MgAg(110) on top of MgAu(110); r2SCAN+rVV10; ideal work of separation 2.20 J m⁻²; shortest interatomic distance across the interface 2.77 angstrom; contact potential 0.0123 eV
P63/mmc ScTe(10-10) on P63/mmc Ru(10-10); r2SCAN+rVV10; ideal work of separation 2.29 J m⁻²; shortest interatomic distance across the interface 2.47 angstrom; contact potential -1.30 eV